Calculated properties

r2SCAN predicts that Al7O9 [C2/m] has a calculated electronic band gap of 0.0 eV.

r2SCAN+rVV10 gives NaSnP [P3m1] a calculated minimum direct band gap of 1.76 eV.

r2SCAN predicts that BaZnBe2O4 [P-62c] has a magnetization M of 0.0 μB per atom.

r2SCAN gives ZrTi5N5 [P1] a mean atomic volume of 11 Å³ per atom.

HSE06, of the electrons alone, at long wavelengths gives Sc2Hf2O7 [C2221] a birefringence Δn of 0.053 and a RI of 2.036.

r2SCAN gives AuGa3As2Te2 [P-4m2] a mean atomic volume of 26 Å³ per atom.

r2SCAN gives AcRh2Ge [Cmcm] a ΔH_f of -0.9 eV atom⁻¹.

r2SCAN+U predicts that MgPtV2O8 [C2/m] has a crystal density of 5.10 g/cc and an energy above the lowest-energy combination of other phases of 10 meV per atom.